First-principles data

According to RPBE//rev-vdW-DF2, the reaction Mo((CH3)3CN)2(C2H4)Cl* → Mo((CH3)3CN)2Cl* + C2H4* on Mo(110) (remark: this method puts whole depositions too far uphill) has a reaction energy for separately adsorbed reactants and products of -0.36 eV.
According to HSE06, O_i in a TiN(111)/a-HfO2/TiN(111) stack with 5.2 extra O atoms/nm² (2.5 angstrom beneath interface no. 1 within the electrode, 8.6×10¹³ per square centimetre) (remark: one site in one model; only metastable here; includes a wider rearrangement of the stack; run without spin; not checked against measurements) has an E_f at the electrode's EF (O2 molecule reference) of 1.00 eV.
At the B3LYP-D4/C-PCM with no outer waters level, aqueous [Al(C6H5O)(H2O)5]²⁺ (octahedral, singlet, ligand bound by 1 phenolic O; ligand, in any protonation state: phenolate) shows a harmonic wavenumber of the highest-frequency mode of 3806 cm⁻¹.
At the LDA level, Pca2₁ Hf0.5Zr0.5O2 with 6.25% Ti on the cation sites ((001) layer under equibiaxial strain of 0%, one Hf15Zr15Ti2O64 special quasi-random cell, domain-wall-free switching with interchange of spacer and polar sublayers) (remark: the same calculation in r2SCAN+rVV10 missed its lab check; real films switch at far lower fields) shows a forward intrinsic coercive field (maximum-slope estimate from the switching path) of 14.0 MV/cm and an intrinsic switching field from the maximum slope of the energy path, backward of 13.8 MV/cm.
According to RPBE//rev-vdW-DF2, the reaction Al(CH3)3Cl* + NiCl* → Al(CH3)2Cl* + Ni(CH3)Cl* on Al/Ni-terminated NiAl(110) (remark: the path may rise further; only an estimate, as no saddle converged) has an ETS − EIS, with the reactants adsorbed separately as the initial state of 0.52 eV.
According to rev-vdW-DF2, Si(CH3)(OC(CH3)(CHC(CH3)(O))) adsorbed on Ru(0001) (remark: this method missed its lab check) has a formation energy w.r.t. CH4(g) + SiH4(g) + H2O(g) + H2(g) of 2.03 eV.
According to rev-vdW-DF2, an ordered monolayer of the amine C6H7N (R-NH2 → RNH2*, R = phenyl) on alpha-phase Al2O3 with a clean exposed (0001) plane (packing density 3.41 molecules/nm², 2 per supercell) (remark: this kind of calculation missed its lab check) has a molecular layer thickness, taken as the vertical distance from the uncoated surface's top atom to the layer's top atom, H not counted of 5.0 angstrom.
At the r2SCAN+rVV10 level, the etch step (*O)3Si(CH3) + HF(g) → (*O)3SiF + CH4(g) (HF replacing CH3) on a-SiO2 (4.1 Si-CH3/nm²) (at the silicon atom originally bound to oxygen at 1.61, 1.64 and 1.66 Å and to carbon at 1.84 Å, with the 1.84 Å bond being cleaved, 1.45 nm² slab model) (remark: one patch of a glass that a learned potential made; one site of one small amorphous model) shows a ZPE correction to Ea (adsorbed state → TS) of -0.08 eV, a change in zero-point energy from the separated reactants to the transition state of -0.02 eV and a ZPE correction to the reactant adsorption energy of 0.07 eV.
According to B3LYP-D4/C-PCM with no outer waters, [In(NH3)3(OH)(H2O)2]²⁺(aq) (octahedrally coordinated, singlet spin state) has a shortest bond length from In to ammonia of 2.255 Å, a longest bond length from In to ammonia of 2.268 Å, an In–O(hydroxide) bond distance of 2.076 angstrom and an In–Ow bond distance of 2.343 angstrom.
At the harmonic transition-state theory on r2SCAN+rVV10//rev-vdW-DF2 level, dissociation of adsorbed Si2H6 into adsorbed SiH3SiH2 and an adsorbed H atom on Ni-terminated δ-Ni2Si(100) (axes b < a < c) (remark: the same calculation in rev-vdW-DF2 missed its lab check on barriers; it probably has a faster way to split) shows a log10 k_fwd (s⁻¹) at 200 °C of 13.0, a log10 k_fwd (s⁻¹) at 300 °C of 13.1, a log10 k_fwd (s⁻¹) at 400 °C of 13.1 and a log₁₀ of the surface reaction probability per collision from the gas phase at 300 °C of 0.0.
At the HSE06 ΔSCF on r2SCAN geometries level, an O atom (neighbours Zn at 1.97 Å (which has 5 O), Zn at 1.98 Å (3 O), In at 2.06 Å (5 O), Zn at 2.43 Å (4 O); 2.81 Å from the defect) at interstitial H (charge -1; as H on metal; nearest metals Zn at 1.6 Å, Zn at 1.7 Å, In at 2.7 Å, In at 3.4 Å and Ga at 3.6 Å) in amorphous multicomponent oxide with In, Ga and Zn cations in a mole ratio of 5:1:6 (remark: not checked against measurements; a learned potential made the glass; usually not the lowest form at this charge; includes a lasting rearrangement of the glass; without the cell's charged background, about 0.2 eV higher per unit of positive charge) shows a XPS chemical shift ΔEb of the O 1s level relative to its mean in the defect-free film of -0.56 eV.
According to HSE06 on r2SCAN geometries, a Ga atom (bonded to 4 O; 3.36 Å from the defect) at interstitial H (charge -1; as H on metal; nearest metals Zn at 1.6 Å, Zn at 1.8 Å, Zn at 3.3 Å, Ga at 3.4 Å and Ga at 3.7 Å) in reduced-density amorphous InGaZnO4 (ρ = 5.24 g cm⁻³) (remark: such values missed their lab check; a learned potential made the glass; usually not the lowest form at this charge) has a C_Q(⁷¹Ga) of 9.5 MHz.
At the PBE0-D3(BJ)/SMD//B3LYP-D4 level, the aqueous reaction HF + Zr(OH)3(NHZr(OH)3) → Zr(OH)3(NH2) + ZrF(OH)3 (undissociated molecules at 1 mol/L in pure water, no explicit solvent) (remark: checked against only a few measurements; the continuum hydrates HF too weakly) shows a G(products) − G(reactants) at 25 °C of -124.3 kJ mol⁻¹.
According to r2SCAN+rVV10, a free-standing brookite TiO2 nanosheet with (100) faces and 3 cation layers (indices based on a 9.2 × 5.4 × 5.1 Å unit cell, bare surfaces) (remark: not checked against measurements) has an avg. O bond length (O CN = 2, lower-E_vac side) of 1.83 angstrom, an average Bader charge of 2-fold cation-coordinated oxygen at the lower-vacuum-level surface of -1.06 e, an avg. O bond length (O CN = 3, lower-E_vac side) of 1.94 angstrom and an average Bader charge of 3-fold cation-coordinated oxygen at the lower-vacuum-level surface of -1.17 e.
According to ωB97M-V//ωB97X-D3(BJ), the gas-phase dissociation MoCp(NH2)2⁺ → Mo(NH2)2 + Cp⁺ (remark: not checked against measurements; a ground state's spin is unsure) has a dissociation energy at 0 K of 5.78 eV.
According to RPBE, MeSH adsorbed on bare TiN(100) (coverage 0.86 × 10¹⁴ cm⁻², molecular state) (remark: the same calculation in r2SCAN+rVV10 missed its lab check) has an E_ads (negative for stable adsorption) of -0.13 eV.
At the HSE06 on r2SCAN+rVV10 geometries level, a slab model of the orthorhombic Pca21 Hf0.5Zr0.5O2 (001) surface (free-standing, 3 cation layers) (polar c axis, alternating Hf/Zr planes, 1 × (F⁻ added to the positive face, O → F on the negative face) per 26 Å² surface cell) (remark: not checked against measurements; the k-mesh can miss a band edge) shows an ionisation potential at the positive polar surface of 6.77 eV, an ionisation energy I of the surface with negative bound charge of 8.15 eV, an electron affinity of the positive polar surface of 2.10 eV, an electron affinity χ of the negatively poled surface of 3.48 eV and a computed energy gap (counting any surface states) of 4.7 eV.
According to r2SCAN with HSE06 band edges, substitutional As on the N site (AsN) in Si2ON2 (No. 36) (each chemical potential set to the energy per atom of the pure element) (remark: not converged with the cell's size; not checked against measurements) has a formation energy with the Fermi level at midgap of 5.11 eV and a lowest-formation-energy charge state at midgap of 0.00 e.
According to RPBE ΔSCF on r2SCAN+rVV10 geometries, a Ga atom (bonded to C) of gaseous methylgallium (GaMe) (isolated molecular species) (remark: its lab check passed, but lacked some of these elements; its calibration, in a metal, may not carry over) has a Ga 2p3/2 core ionization energy (vacuum-level reference, calibrated using one measured peak) of 1124.19 eV.
According to r2SCAN, near-interface regular Hf–O bond, a-HfO2 on a-In3GaZn2O8 (0.8 Å into the amorphous HfO2 from interface 1, total charge 0, reaction: Hf-O + H2 → Hf-H + H-O) (remark: one path at one site in one model; not checked against measurements) has an activation energy of the forward reaction of 0.54 eV, a reverse reaction barrier of 0.44 eV and an energy of reaction (final minus initial state) of 0.10 eV.
At the B2GP-PLYP-D3(BJ)//ωB97X-D3(BJ) level, the gas-phase dissociative ionization e⁻ + Si(vinyl)F3 → Si(vinyl)F2 + F⁺ + 2 e⁻ (remark: not checked against measurements) shows a thermochemical threshold at 0 K of 24.33 eV.
According to r2SCAN+rVV10, the 180° domain wall on (10-10) in wurtzite MgS (the zigzag inversion boundary IDB*, at +3% biaxial strain across the polar axis) (remark: not checked against measurements; small changes of the gap are unreliable) has a computed energy gap (of a single domain, on the supercell's k-mesh) of 3.7 eV, a computed energy gap (with the walls, on the supercell's k-mesh) of 3.7 eV, a valence band edge relative to the single-domain value of 0.03 eV and a change in conduction band minimum from the single-domain value of 0.00 eV.
According to PBEsol ΔSCF on r2SCAN+rVV10 geometries, an F atom (bonded to Ti; one of 4 alike) of gaseous titanium tetrafluoride (TiF4) (isolated molecule) has a F 1s core ionization energy (vacuum-level reference, calibrated using one measured peak) of 692.81 eV and a F 1s core-electron binding energy shift (ΔCEBE) relative to F bound to H in an isolated HF molecule of -1.50 eV.
According to transition-state theory on r2SCAN-D4//ωB97M-V, the gas-phase reaction Ta(NtBu)(NEt2)3 + SiH4 → Ta(NtBu)H(NEt2)2 + SiH3(NEt2) (remark: not checked against measurements) has a log10 of the pseudo-first-order rate coefficient (s⁻¹) at 200 °C under 100 Pa of the co-reactant of -5.5, a log10 of the pseudo-first-order rate coefficient (s⁻¹) at 300 °C under 100 Pa of the co-reactant of -4.3 and a log10 of the pseudo-first-order rate coefficient (s⁻¹) at 400 °C under 100 Pa of the co-reactant of -3.5.
At the B2GP-PLYP-D3(BJ)//ωB97X-D3(BJ) level, gaseous TaMe2 (name: dimethyltantalum) (remark: not checked against measurements; spin-contaminated; a ground state's spin is unsure) shows an AEA of 0.44 eV.
At the r2SCAN level, vacancy-mediated Co diffusion on the Rh sublattice in Rh (No. 225) (path: the lowest for long-range travel) (remark: the same calculation in PBEsol missed its lab check) shows a lowest principal value of the elastic dipole difference, saddle point minus orientation-averaged ground state (positive = expansive) of 0.4 eV, a second-largest eigenvalue of the migration dipole tensor P_sad − ⟨Pgs⟩, ground state averaged over its orientations, positive sign for dilation of 0.6 eV and a largest principal value of the saddle-point elastic dipole tensor relative to the orientationally averaged ground-state dipole tensor (positive for lattice expansion) of 10.2 eV.
According to LAK on r2SCAN geometries, a Ga atom (bonded to 5 O; 3.59 Å from the defect) at an O vacancy holding one H (charge -1; as H on metal; the missing O was bonded to 2 In, 1 Ga and 1 Zn; nearest metals Zn at 1.8 Å, In at 1.8 Å, Zn at 2.5 Å, In at 2.7 Å and In at 3.5 Å) in amorphous In-Ga-Zn oxide (In:Ga:Zn = 4:1:1) (remark: such values missed their lab check; a learned potential made the glass; it may ionize in a larger cell; metals trap two of the electrons, and in HSE06 such forms are almost never as stable as charge +1) has a C_Q(⁷¹Ga) of 15.7 MHz.
According to r2SCAN+rVV10, HF on an unsupported h-BN monolayer (coverage 0.74 × 10¹⁴ cm⁻², molecular state) has a smallest H-acceptor separation among adsorbate-donated F-H···N hydrogen bonds of 1.92 angstrom and a largest F-H bond length change, adsorbed minus free molecule of 0.015 angstrom.
At the rev-vdW-DF2 on r2SCAN+rVV10 geometries level, single Mo atom on freestanding pristine monolayer 1H-WSe2 (remark: not checked against measurements; assumes that the spin changes freely; a lower state that displaces an atom of the sheet isn't counted) shows an energy barrier for passing through the monolayer from its lowest-energy site of 1.04 eV.
According to r2SCAN-D4/SMD//B3LYP-D4, aqueous Si-O scission with HF as the etching species (Si(OH)3-OSiF3 cluster for SiO2) (3 additional explicit water molecules, 1 M etchant, associative mechanism) (remark: this method missed its lab check) has a reactant-complex free energy at 25 °C, referenced to the free reactants of 8.3 kJ mol⁻¹, a Gibbs free energy of the first transition state (Si-F bond formation and 2 H transfers) relative to the separated reactants at 25 °C of 33.8 kJ mol⁻¹, a Gibbs energy of the addition intermediate at 25 °C measured from the isolated reactants of 12.4 kJ mol⁻¹, a ΔG(TS2, Si–O cleavage + H transfer) vs. separated reactants at 25 °C of 35.6 kJ mol⁻¹ and a relative free energy of the product complex (PC) at 25 °C, with the sum of the isolated reactants set to zero of -2.1 kJ mol⁻¹.
At the r2SCAN+rVV10 level, H2S adsorption on fluorinated β-Ga2O3(010) (2.9 F_t and 8.7 F_br per nm²) (coverage 0.73 × 10¹⁴ cm⁻², molecular state) (remark: not checked against measurements; the surface is metastable, as it has a lower form) shows an E_ads (negative for stable adsorption) of -1.27 eV.
According to scalar-relativistic r2SCAN, an isolated pair of neutral B and K atoms (lowest electronic state found, spin-unrestricted) has a total spin squared ⟨S²⟩ at an interatomic distance of 0.3 Å of 0.00, a total spin squared ⟨S²⟩ at an interatomic distance of 0.35 Å of 0.00, a total spin squared ⟨S²⟩ at an interatomic distance of 0.4 Å of 0.00, a total spin squared ⟨S²⟩ at an interatomic distance of 0.45 Å of 0.00, a total spin squared ⟨S²⟩ at an interatomic distance of 0.5 Å of 0.00 and a total spin squared ⟨S²⟩ at an interatomic distance of 0.6 Å of 2.01.